Simulation summary

Be2AlPN4 (Pc)
functional: Boltzmann equation in the hybrid HSE06
HSE06 BTE fraction of phonon thermal conductivity arising from intermode tunneling at 300 K: 0.19 %
anisotropy factor κ_lat(max)/κ_lat(min) at T = 300 K from the BTE with the HSE06 hybrid functional: 1.12
lattice thermal conductivity along the least conductive direction at 300 K (BTE, HSE06): 84.79 W m-1 K-1
average fractional linewidth Γ/ω at T = 300 K from the HSE06 phonon BTE: 0.24 %
average lattice thermal conductivity at 300 K (HSE06): 88.8 W m-1 K-1

Be2ZnAs2 (P-4m2)
functional: DFT-r2SCAN
K_0: 78 GPa

CdZnTe2 (R3m), temperature: 600, bands: hse06, carriers: holes, doping: 19
functional: AMSET without the carriers' screening of phonons (r2SCAN's bands fitted to HSE06's, with spin-orbit coupling)
hole mobility at 600 K (AMSET): 27 cm² V⁻¹ s⁻¹
μ_h (AMSET, 600 K, second-best axis): 33 cm² V⁻¹ s⁻¹
fraction of hole scattering due to polar phonons in the pure crystal at 600 K: 94 %
intrinsic hole–polar-phonon scattering rate at 600 K: 112.8 per ps
hole mobility at p = 10¹⁹ cm⁻³ and 600 K (AMSET): 22 cm² V⁻¹ s⁻¹
electrical conductivity σ computed with AMSET for 10¹⁹ cm⁻³ hole doping at 600 K: 35 S/cm

GaSiSe3 (R-3)
functional: rev-vdW-DF2
crystallographic density D_x: 4.80 g/cm3
energy above the lowest-energy combination of other phases: 36 meV atom⁻¹

PtZn4 (Cmcm)
functional: DFT-r2SCAN
E_form: -0.3 eV atom⁻¹

ScSiTe3 (R-3), temperature: 600, bands: hse06, carriers: electrons, doping: 19
functional: strained cells' levels (r2SCAN, without spin-orbit coupling)
conduction-band deformation potential: 1.0 eV

InAl2Sb3 (P3m1)
functional: r2SCAN+rVV10
magnetic moment per atom: 0.0 μB/atom

(001)-oriented BiSc2O2 surface (I4/mmm)
functional: DFT-r2SCAN
work function φ: 5.3 eV

MnCo3 (R-3m)
functional: DFT-r2SCAN
K_0: 173 GPa

Ta3Sn (Cmcm)
functional: DFT-PBEsol
magnetic moment per atom: 0.0 μB/atom

kyanite (Al2SiO5), temperature: 300
functional: DFT-r2SCAN
r2SCAN BTE lattice thermal conductivity along c at 300 K: 24.38 W m-1 K-1
expt.: thermal conductivity 17.4 W/(m K) (kyanite, polycrystal, 298 K)

Al20Si4P15 (I-4m2)
functional: DFT-r2SCAN
modulus of elasticity in shear: 44 GPa
tensile modulus: 112 GPa

Ag3Cu5O4 (C2/m), temperature: 600, bands: hse06, carriers: electrons, doping: 19
functional: strained cells' levels (r2SCAN, without spin-orbit coupling)
conduction-band deformation potential: 4.4 eV

FeCo3Ga4 (P4/mmm)
functional: DFT-r2SCAN
E_form: -0.1 eV atom⁻¹

(211)-oriented Li2InSb surface (Fm-3m)
functional: r2SCAN+rVV10
remark: perhaps lowered by a distortion
γ_surf: 0.4 J/m2

CuAu-ordered InAlAs2 (P-4m2)
functional: r2SCAN+rVV10, at 300 K with vibrations
equilibrium volume at 300 K (r2SCAN + phonons): 25.37 A^3/atom

MnCo2Al4 (R-3m)
functional: DFT-r2SCAN
E_form: -0.4 eV atom⁻¹

NaAlSi6O(CN2)4N6 (P21), (10-1) surface
functional: DFT-r2SCAN
γ_surf: 1.2 J/m2

Ru2AlSi (Fm-3m)
functional: r2SCAN, with independent particles
k_film(248 nm): 2.00
optical constant n of the film at a wavelength of 248 nm: 1.86

Cu2HgSiTe4 (Pmn21), temperature: 600, bands: hse06, carriers: holes, doping: 19
functional: perturbation theory (r2SCAN)
electronic dielectric constant supplied to AMSET: 12.2

(10-17)-oriented GeSb2Te surface (R3m)
functional: DFT-r2SCAN
remark: may be polar
γ_surf: 0.3 J/m2

SrCu2O2 (I41/amd), temperature: 300
functional: DFT-HSE06
phonon thermal conductivity in the direction of highest conductivity at 300 K from HSE06 Boltzmann transport calculations: 2.57 W m-1 K-1
Tr(κ_L)/3 of the isotope-pure crystal at 300 K from the phonon Boltzmann equation with HSE06: 2.45 W m-1 K-1
Γ_4ph/Γ_total of heat-carrying modes (300 K, BTE, HSE06): 18.5 %
phonon mean-free-path at a normalised accumulated thermal conductivity of 0.5 at 300 K (Peierls–Boltzmann equation, HSE06): 12.4 nm
lattice thermal conductivity along the a axis at 300 K from the Boltzmann transport equation with HSE06: 2.38 W m-1 K-1
bb component of the lattice thermal conductivity tensor at 300 K (BTE with HSE06 force constants): 2.38 W m-1 K-1

HgCd3Se4 (I-42m)
functional: DFT-HSE06
calculated smallest direct gap: 1.08 eV

(010)-oriented AgSn2Sb3 surface (Cc)
functional: r2SCAN+rVV10
work function φ: 4.6 eV